{"compound": "NiBeSi", "space_group": "Pnma", "method": "r2SCAN", "volume per atom [Å3/atom]": 12.6}
{"compound": "NTi8", "space_group": "P-3m1, trigonal", "method": "PBE", "net magnetic moment μ [μB/atom]": 0.00}